Calculations on CaAu5 (space group P6/mmm, hexagonal) with DFT (r2SCAN) yield a C44 of 22.04 GPa, a Hill-averaged Poisson ratio of 0.370, a longitudinal wave speed cL in a polycrystal of 3.347 km/s, a transverse sound velocity vt of the polycrystalline aggregate of 1.522 km/s and a θD^el of 186.3 K. Calculations on Ca2CN2H2 (space group P-3m1) with PET-OMat-S (machine-learned potential) yield a C44 of 17.20 GPa, a Hill-averaged Poisson ratio of 0.297, a longitudinal wave speed cL in a polycrystal of 6.802 km/s, a transverse sound velocity vt of the polycrystalline aggregate of 3.657 km/s and a θD^el of 502.6 K. Calculations on TiPt2Al (space group P4/mmm, tetragonal) with EAM (force field) (remark: doubtful: it relaxed to a cell whose proportions differ from the given one's by over 8%) yield a C44 of 60.70 GPa, a Hill-averaged Poisson ratio of 0.381, a longitudinal wave speed cL in a polycrystal of 4.420 km/s, a transverse sound velocity vt of the polycrystalline aggregate of 1.936 km/s and a θD^el of 260.7 K. With PET-OMAD-S (machine-learned potential), we obtain for PbZrN2 (space group R-3m, rhombohedral) (lattice fixed to that of CaZrN2) a C44 of 116.6 GPa, a Hill-averaged Poisson ratio of 0.312, a longitudinal wave speed cL in a polycrystal of 6.049 km/s, a transverse sound velocity vt of the polycrystalline aggregate of 3.159 km/s and a θD^el of 447.7 K. Calculations on LiNbRuPb (space group F-43m, cubic) with DFT (r2SCAN) yield a C44 of 64.82 GPa, a Hill-averaged Poisson ratio of 0.340, a longitudinal wave speed cL in a polycrystal of 4.649 km/s, a transverse sound velocity vt of the polycrystalline aggregate of 2.291 km/s and a θD^el of 301.9 K. Calculations on MoIr3Al2 (space group P4/mmm) with PET-MAD-S 1.6 (machine-learned potential) yield a C44 of 165.8 GPa, a Hill-averaged Poisson ratio of 0.254, a longitudinal wave speed cL in a polycrystal of 5.268 km/s, a transverse sound velocity vt of the polycrystalline aggregate of 3.026 km/s and a θD^el of 415.5 K. With SevenNet-l3i5+D3(BJ) (machine-learned potential), we obtain for Sr2AgO2I (space group R-3m, rhombohedral) a C44 of 12.01 GPa, a Hill-averaged Poisson ratio of 0.354, a longitudinal wave speed cL in a polycrystal of 3.875 km/s, a transverse sound velocity vt of the polycrystalline aggregate of 1.843 km/s and a θD^el of 212.2 K. With PET-OMat-S (machine-learned potential), we obtain for PdPtAu7 (space group P-31m) a C44 of 16.52 GPa, a Hill-averaged Poisson ratio of 0.438, a longitudinal wave speed cL in a polycrystal of 3.129 km/s, a transverse sound velocity vt of the polycrystalline aggregate of 1.036 km/s and a θD^el of 135.7 K. Calculations on LiNbIrTl (space group F-43m, cubic) with DFT (PBEsol) yield a C44 of 84.20 GPa, a Hill-averaged Poisson ratio of 0.341, a longitudinal wave speed cL in a polycrystal of 4.361 km/s, a transverse sound velocity vt of the polycrystalline aggregate of 2.143 km/s and a θD^el of 284.7 K. With PET-MAD-S 1.6 (machine-learned potential), we obtain for BaZnGa2Cd (space group I-4m2) a C44 of 38.05 GPa, a Hill-averaged Poisson ratio of 0.256, a longitudinal wave speed cL in a polycrystal of 3.633 km/s, a transverse sound velocity vt of the polycrystalline aggregate of 2.080 km/s and a θD^el of 240.4 K. Calculations on AgCo3CuAl3 (space group P4mm, tetragonal) with MACE-MPA-0 (machine-learned potential) yield a C44 of 82.78 GPa and a Hill-averaged Poisson ratio of 0.398. With SevenNet-l3i5 (machine-learned potential), we obtain for V2TiTa2C5 (space group R3m, rhombohedral) a C44 of 189.5 GPa, a Hill-averaged Poisson ratio of 0.270, a longitudinal wave speed cL in a polycrystal of 7.350 km/s, a transverse sound velocity vt of the polycrystalline aggregate of 4.125 km/s and a θD^el of 630.7 K. Calculations on Mn2Mo (space group P6_3/mmc, hexagonal) with SevenNet-0 (machine-learned potential) yield a C44 of 38.57 GPa, a Hill-averaged Poisson ratio of 0.409, a longitudinal wave speed cL in a polycrystal of 5.586 km/s, a transverse sound velocity vt of the polycrystalline aggregate of 2.189 km/s and a θD^el of 319.4 K. With PET-OMat-S (machine-learned potential), we obtain for TaV2MoO6 (space group R3, rhombohedral) (remark: doubtful: it relaxed to a cell whose proportions differ from the given one's by over 8%) a C44 of 81.67 GPa, a Hill-averaged Poisson ratio of 0.303, a longitudinal wave speed cL in a polycrystal of 6.009 km/s, a transverse sound velocity vt of the polycrystalline aggregate of 3.196 km/s and a θD^el of 464.0 K. With PET-OMat-S (machine-learned potential), we obtain for CCrMo (space group P3m1) a C44 of 82.94 GPa, a Hill-averaged Poisson ratio of 0.292, a longitudinal wave speed cL in a polycrystal of 7.043 km/s, a transverse sound velocity vt of the polycrystalline aggregate of 3.816 km/s and a θD^el of 565.5 K. With PET-OMat-S (machine-learned potential), we obtain for Ni4GeS4Se (space group R3m) a C44 of 53.83 GPa, a Hill-averaged Poisson ratio of 0.330, a longitudinal wave speed cL in a polycrystal of 5.123 km/s, a transverse sound velocity vt of the polycrystalline aggregate of 2.580 km/s and a θD^el of 351.9 K.